According to r2SCAN+U, Mg3V2O8 in P4332, No. 212 has a ρ of 3.51 g cm⁻³ and an energy relative to competing phases of 12 meV per atom. Measurements on Mg3V2O8 (orthorhombic, Cmce) find a density of 3.473 g/cm³ (calculated from unit cell, X-ray).
According to r²SCAN, Co5Rh6Ge in P-3m1, No. 164 has a volume of 13 Å³ per atom.
At the r²SCAN level, Th2Ta4Al7 in R-3m, No. 166 shows an E_form of -0.3 eV/atom.
At the r²SCAN level, ZrPd6Sn in Fm-3m shows an E_form of -0.6 eV/atom.
At the a fit to the RPA's screening (on r2SCAN's bands) level, PbBAsO5 in P31, No. 144 shows an inverse screening length of 1.35 Å⁻¹.
According to r²SCAN, NbCo4In in F-43m, No. 216 has a ρ of 9.23 g cm⁻³, an E_coh of 4.63 eV/atom and an electronic DOS g(EF) of 0.955 per eV per atom.
At the r²SCAN level, KBa7Sr7Gd(O2)16 in P1, No. 1 shows a ρ of 5.07 g cm⁻³, an energy relative to competing phases of 35 meV per atom and an E_coh of 4.60 eV/atom.
According to r²SCAN, La2WO6 in Ccce, No. 68 has a shear modulus of elasticity of 48 GPa and a Young's modulus E of 124 GPa.
At the PBEsol level, Ag in C2/m, No. 12 shows a ρ of 9.88 g cm⁻³, an energy relative to competing phases of 72 meV per atom and an electronic DOS g(EF) of 0.27 per eV per atom. Measurements on Ag (cubic, Fm-3m) find a density of 10.49 g/cm³.
According to r2SCAN+U, LiMg2NiO4 in C2/m, No. 12 has a largest atomic magnetic moment of 1.00 μ_B.
At the r2SCAN+U level, CaCu6HgW8O32 in C2, No. 5 (remark: the magnetic order is undecided) shows a total magnetic moment per atom of 0.0 μB/atom.
At the r²SCAN level, the (110) facet of Mg4HgS5 in I-4, No. 82 shows a surface energy per unit area of 0.8 J/m2.
At the r²SCAN level, Ba6HfO8 in Fm-3m, No. 225 shows an E_form of -3.0 eV/atom.
According to r2SCAN, with faces that a learned potential relaxed and DFT didn't, Ba3NiNb2O9 in P-3m1 has an energy of formation of a 5 nm nanocrystal based on surface slabs optimised with an ML potential instead of DFT of -2.832 eV/atom.
According to r2SCAN+rVV10, CsAgTe in C2/m, No. 12 has a shear modulus of elasticity of 8 GPa and a Young's modulus E of 22 GPa.
At the r²SCAN level, the (211) surface of HfNi in Pnma (no spin) shows a work function Φ of 4.0 eV.
At the r²SCAN level, the (311) facet of Mo3Ni20B6 in Fm-3m, No. 225 (non-spin-polarized) shows a work function Φ of 5.0 eV.
According to HSE06, Li2H4TeO6 in P1, No. 1 has a calculated band-gap energy of 5.2 eV.
At the HSE06 level, KLaCu4O8 in I-4m2, No. 119 shows a calculated Eg^dir of 2.83 eV, a ρ of 4.53 g cm⁻³ and an energy relative to competing phases of 75 meV per atom.
At the r²SCAN level, Li2MgHf2N4 in R-3m shows a ρ of 7.96 g cm⁻³, an energy relative to competing phases of 9 meV per atom and an E_coh of 5.60 eV/atom.
According to r2SCAN+rVV10, Cu2BeSiS4 in I-4, No. 82 has a bulk modulus K of 97 GPa.
At the r²SCAN level, NaZnGe in P4/nmm, No. 129 shows a shear modulus of elasticity of 21 GPa and a Young's modulus E of 54 GPa.
At the r²SCAN level, InS in P-6m2, No. 187 shows a r2SCAN-calculated ε_inf of 6.44.
According to HSE06, K2Pd2Se in I4/mmm has a calculated band-gap energy of 1.2 eV.